Computed values

Q: What does EAM (force field) give for Re (P6$_3$/mmc, No. 194) (+2% strain applied along the [0001] axis)?
A: The energy relative to the unstrained cell is 10.39 meV/atom and the uniaxial stress, positive in tension is 11.36 GPa.

Task: estimate the DFT-PBE result for Ta$_3$GeO$_8$ (I$\bar{4}$2m, No. 121) (remark: doubtful).
Answer: density of states within about 0.4 eV of the Fermi level 0.331 states/eV per atom

Q: What does HSE06@PBE give for BaPbSn2O6 (Pmm2) (at 16 GPa)?
A: The calculated smallest direct gap is 4.313 eV.

Q: What does PET-OMat-S (machine-learned potential) give for In7P2As5 (R3m)?
A: The bulk modulus is 51 GPa.